{"formula": "amorphous In-Ga oxide (In:Ga = 1:5)", "case": "In atom (with a share of the trapped electrons; neighbours O at 2.12, 2.17, 2.29 and 2.48 Å; nearest metal Ga at 2.58 Å; 2.09 Å from the defect) at an O vacancy holding one H (charge -1; as H on metal; the missing O was bonded to 1 In and 2 Ga; nearest metals Ga at 1.8 Å, In at 2.1 Å, Ga at 2.1 Å, Ga at 3.4 Å and Ga at 3.6 Å)", "xc": "LAK on r2SCAN geometries", "remark": "such values missed their lab check, which had only other elements; a learned potential made the glass; metals trap two of the electrons, and in HSE06 such forms are almost never as stable as charge +1; the sign means little, as η is near 1", "C_Q(¹¹⁵In) [MHz]": -310, "electric-field-gradient (EFG) asymmetry η": 0.90}